[harmonic transition-state theory on RPBE//rev-vdW-DF2] decomposition of adsorbed Ru(acac)3 to adsorbed Ru(acac)2 and adsorbed acetylacetonate on the ruthenium (10-15) surface precovered with 10.6 boron atoms per square nanometer, 1.69 nm² cell, acac: acetylacetonate (remark: the surface itself rearranges; the search may have missed a lower arrangement of the layer; DFT didn't follow the whole path; may be too fast, as any rise to the separated fragments isn't counted): log10 of the reaction probability per gas-surface collision at 300 °C = -14.8